Simulation summary

With r2SCAN meta-GGA, we obtain for ZrRu3B (Pm-3m) a volume-specific absorption cross-section σ_abs/V of a small sphere in H₂O (400–700 nm) of 4.7 μm²/μm³ and a volume-specific absorption cross-section σ_abs/V of a small sphere in H₂O (700–1350 nm) of 6.3 μm²/μm³. Calculations on Ti2PdAu (P4/mmm) with r2SCAN meta-GGA yield a Drude plasma energy ħΩ_p of 4.94 eV, a vF,rms of 4.34 ×10⁵ m/s, a bulk resistivity × electron mean free path of 9.28 ×10⁻¹⁶ Ω m², a ħω_p,min of 4.86 eV, a largest principal value of ωp of 5.08 eV and a best-axis ρλ of 9.26 ×10⁻¹⁶ Ω m². With r²SCAN+rVV10, we obtain for TaPd2Te3 (P21/m) an ε2 at 0.5 eV excluding the intraband (Drude) term of 29, an ε2 at 0.75 eV excluding the intraband (Drude) term of 14, an ε2 at 1 eV excluding the intraband (Drude) term of 12, an ε2 at 1.25 eV excluding the intraband (Drude) term of 11, an ε2 at 1.5 eV excluding the intraband (Drude) term of 10 and an ε2 at 2 eV excluding the intraband (Drude) term of 12. Calculations on RbAgCeCl6 (P-31c) with r²SCAN+rVV10 yield an energy above the convex hull of 46 meV/atom, an E_coh per atom of 3.74 eV atom⁻¹ and a density of 3.09 g/cm3.